compound & system & theory & remark & ΔE of the conversion reaction [eV] \\
\hline
In$_2$O$_3$ (bixbyite), (111) surface, no adsorbates & reaction In* + SiCl4(g) → [1 Si in In's place, with 1 Cl adsorbed]* + InCl3(g) at a top In atom (originally bonded to 5 O), 1.78 nm² slab cell & HSE06-D3(BJ)//r2SCAN+rVV10 & not checked against measurements & -1.97 \\
uncovered amorphous Al$_2$O$_3$ surface & reaction Al* + MoF6(g) → [1 Mo in Al's place, with 3 F adsorbed]* + AlF3(g) at a top Al atom (originally bonded to 3 O), 1.11 nm² slab cell & RPBE//r2SCAN+rVV10 & not checked against measurements; one patch of a glass that a learned potential made & -3.34 \\
bare rutile TiO2(110) & reaction Ti* + ZrCl4(g) → [1 Zr in Ti's place]* + TiCl4(g) at a top Ti atom (originally bonded to 5 O), 1.15 nm² cell & ωB97M-V//r2SCAN+rVV10 & not checked against measurements; sensitive to the slab's thickness & 0.08 \\
bare MgO(100) & reaction Mg* + ZrCl4(g) → [1 Zr in Mg's place, with 2 Cl adsorbed]* + MgCl2(g) at a top Mg atom (originally bonded to 5 O), 1.41 nm² cell & HSE06-D3(BJ)//r2SCAN+rVV10 & not checked against measurements & -1.39 \\
uncovered amorphous HfO$_2$ surface & reaction Hf* + NbF5(g) → [1 Nb in Hf's place, with 1 F adsorbed]* + HfF4(g) at a top Hf atom (originally bonded to 5 O), 1.19 nm² slab cell & ωB97M-V//r2SCAN+rVV10 & not checked against measurements; one patch of a glass that a learned potential made & -1.31 \\
clean (10$\bar{1}$0)-oriented slab of wurtzite ZnO & reaction Zn* + TaF5(g) → [1 Ta in Zn's place, with 3 F adsorbed]* + ZnF2(g) at a top Zn atom (originally bonded to 3 O), 1.34 nm² slab cell & r2SCAN+rVV10 & not checked against measurements & -0.35 \\
unpassivated NiO(100) surface & reaction Ni* + TaCl5(g) → [1 Ta in Ni's place, with 3 Cl adsorbed]* + NiCl2(g) at a top Ni atom (originally bonded to 5 O), 1.38 nm² slab cell & ωB97M-V//r2SCAN+rVV10 & not checked against measurements & -2.25 \\
clean m-ZrO$_2$($\bar{1}$11) & reaction Zr* + SiCl4(g) → [1 Si in Zr's place]* + ZrCl4(g) at a top Zr atom (originally bonded to 6 O), 1.33 nm² slab cell & r2SCAN+rVV10 & not checked against measurements & 0.94 \\
bare β-Ga2O3(010) & reaction Ga* + Al(CH3)3(g) → [1 Al in Ga's place]* + Ga(CH3)3(g) at a top Ga atom (originally bonded to 3 O), 1.37 nm² cell & ωB97M-V//r2SCAN+rVV10 & not checked against measurements; the surface is metastable, as it has a lower form & -2.29 \\